First-principles data

According to BLYP, tetragonal MgSc2Pd3 intermetallic in P4/mmm, #123 (remark: doubtful: it includes the strain energy of another functional's geometry) has a formation energy of -0.9 eV atom⁻¹.